Task: estimate the r2SCAN+rVV10 result for a surface Ir atom (bonded to 9 Ir, and to F of the adsorbate; 1.2 Å below the adsorbate-free surface's top heavy atom; one of 3 alike) beside reacted ClF3 (split into Cl (on Ir) and 3 × F (on Ir)) on 0.25 ML O(fcc)/Ir(111)-(2×2) (adsorbate coverage of 0.98 per nm²) (remark: other products may be lower).
Answer: smallest bond length d(Ir–Ir) 2.68 Å, maximum bond distance r_max(Ir–Ir) 2.74 Å and Ir–F bond length to the adsorbate 1.94 Å